Compound & Space group & Functional & ΔE$_{f}$ [eV atom⁻¹] \\
\hline
CsF$_{4}$Tl & #140 & r2SCAN & -2.38 \\